Simulation summary

O2 adsorbed on Ir(211) precovered with 1.6 (EtCp) per nm², 1.82 nm² cell
functional: rev-vdW-DF2
remark: an adsorbed state may be short-lived; only a state on top of the layer, and a chemisorbed one may have been missed; it may split as it lands
O-O bond length of the adsorbed species: 1.24 angstrom